First-principles data

compound	symmetry	system	method	remark	result
Si dangling bond backed by three C near the nitrided SiO2/4H-SiC interface on the polar faces	-	0.7 Å into the 4H-SiC from interface 1, the Si face, (0001), of 4H-SiC against nitrided SiO2, total charge 0, reaction: Si• + H2O → Si-OH + H	r2SCAN+rVV10	one path at one site in one model; the bonds that change differ from those named; not checked against measurements	barrier for the forward reaction 0.78 eV; reverse energy barrier 0.79 eV; total-energy change from initial to final state -0.01 eV
gas-phase proton-transfer reaction MoOF4 + CH3OH → MoO(CH3O)F3 + HF	-	-	transition-state theory with Eckart tunneling on ωB97M-V//ωB97X-D3(BJ)	this method missed its lab check on rates	log10 of the fraction of collisions leading to reaction at 100 °C (high-pressure limit) -5.9; log10 of the fraction of collisions leading to reaction at 200 °C (high-pressure limit) -5.7; log10 of the fraction of collisions leading to reaction at 300 °C (high-pressure limit) -5.5; log10 of the fraction of collisions leading to reaction at 400 °C (high-pressure limit) -5.4
scission of SiHF3* into SiHF2* and F* on the (011) face of IrSi terminated by Si (axes b < a < c)	-	-	harmonic transition-state theory on RPBE//rev-vdW-DF2	the path may rise further; only an estimate, as no saddle converged; further bonds break past the saddle; the reactant is unbound in this method, so this means little	lg(k_fwd/s⁻¹) at 200 °C 8.2; lg(k_fwd/s⁻¹) at 300 °C 8.8; lg(k_fwd/s⁻¹) at 400 °C 9.2
the gas-phase dissociative electron attachment e⁻ + AuCl(NH3) → Au(NH3)⁻ (as loosely held pieces) + Cl	-	-	PBE0-D3(BJ)//ωB97X-D3(BJ)	not checked against measurements	thermochemical threshold at 0 K 2.53 eV
otherwise clean Si(001)-2×1, strained by +1.5% in its plane	-	reaction Cl* + H* → HCl(g) (recombinative desorption) at the two atoms of one dimer (Si-Cl and Si-H), 2.44 nm² cell	RPBE//r2SCAN+rVV10	not checked against measurements	reaction energy with products at infinite separation 2.36 eV; ΔE_rxn (adsorbed products, before desorption) 2.42 eV; energy of desorption of the gaseous product -0.06 eV
scandium trialuminide (Al3Sc)	Pm-3m	argon interstitial (Ar_{i}), most stable site, Ar takes a site of Al and pushes that atom out, Ar next to 9 Al and 4 Sc, host Al displaced off the lattice sites	r2SCAN	-	Bader charge on Ar -0.30 e; Ar Bader volume 18.3 Å3
the reaction CH3CH2CH2C* → CH3CH2CHC* + H* on Mo(110)	-	-	r2SCAN+rVV10//rev-vdW-DF2	not checked against measurements	reaction energy with each species adsorbed separately -0.26 eV
the reaction chain-C6* → 2 CCC* on Al-terminated RuAl(100)	-	chain-C6: a chain of bare carbon atoms	RPBE//rev-vdW-DF2	-	activation energy from the adsorbed reactant 2.24 eV
tetragonal HfO2:La,Ta (P42/nmc, 6.25% La and 6.25% Ta relative to all cations)	-	σ = 0, single SQS configuration, Hf28La2Ta2O64	HSE06 on r2SCAN+rVV10 geometries	not checked against measurements; the tetragonal cell is distorted, and is tetragonal only on average	highest occupied level relative to that of the polar Pca2_1 phase, aligned at the anions -0.09 eV; anion-aligned conduction band edge, with the polar Pca21 phase's conduction band edge as zero 0.06 eV
InGaZnO4 (amorphous)	-	O atom (bonded to 1 In, 1 Ga and 1 Zn; 3.51 Å from the defect) at an O vacancy holding one H (charge -1; as H on metal; the missing O was bonded to 2 Ga and 1 Zn; nearest metals Ga at 1.9 Å, Zn at 2.1 Å, Ga at 2.7 Å, Ga at 3.1 Å and Zn at 3.4 Å)	HSE06 on r2SCAN geometries	such values missed their lab check; a learned potential made the glass; it may ionize in a larger cell; metals trap two of the electrons, and in HSE06 such forms are almost never as stable as charge +1	electric quadrupole coupling constant C_Q of the O-17 nucleus 5.54 MHz
Ir	Fm-3m	free-standing 2.22 nm thick (111) film, 10 atomic layers	PBEsol + non-self-consistent spin-orbit coupling on rescaled r2SCAN geometries	-	density of states at the Fermi level 1.04 states/(eV atom)
bare Cu(111) substrate	-	ordered monolayer of the carboxylic acid C7HF5O2 (R-COOH → RCOO* + ½ H2, R = pentafluorophenyl), grafting density 2.6 molecules/nm², 1 per simulation cell	rev-vdW-DF2	this kind of calculation missed its lab check	monolayer thickness (top atom of the uncoated surface to top atom of the molecules, excluding H) 6.8 Å
amorphous SiO2 surface with 4.1 OH groups per square nanometer	-	reaction O-H* + SiH2(NEt2)2 → O-SiH(NEt2)2* + H2 (first ligand exchange), simulation box cross-sectional area: 1.45 nm2	HSE06-D3(BJ)//r2SCAN+rVV10 with a ωB97M-V cluster correction	not checked against measurements; one patch of a glass that a learned potential made	adsorption energy prior to reaction (negative values indicate binding) -1.29 eV; energy of the separated products relative to the separated reactants -2.07 eV; reaction energy from isolated reactants to adsorbed products (before desorption) -2.14 eV; volatile by-product desorption energy 0.07 eV
an O vacancy near the interface of amorphous Al2O3 on amorphous InGa3Zn2O8	-	5.2 Å into the amorphous Al2O3 from interface 1, at a site bonded to 4 Al	HSE06	one site in one model	integrated spin density in charge state +2 0.00 Bohr magnetons; shortest Al-Al distance across the vacancy in charge state +2 3.14 Å
gaseous Mo(CO)	-	name: carbonylmolybdenum	B2GP-PLYP-D3(BJ)//ωB97X-D3(BJ)	not checked against measurements; not a one-electron transition, so may not be a spectrum's first strong band	vertical electron affinity (VEA) 0.76 eV
an extra Co atom in amorphous SiO2	-	charge +1, Fermi level at mid-gap, mean over cells' lowest sites	HSE06 on r2SCAN geometries	not checked against measurements; a learned potential made the glass	solution energy referenced to the isolated Co atom -1.81 eV